DFT results

formula & case & method & length of the new Si-Si bond in the product [Å] \\
\hline
Si(111) with hydrogen termination & reaction SiHCl3(g) + H* → SiHCl2* + HCl(g) (exchange with a surface group; the two bonds swap partners) at a surface Si atom, 1.15 nm² surface cell & r2SCAN+rVV10 & 2.34 \\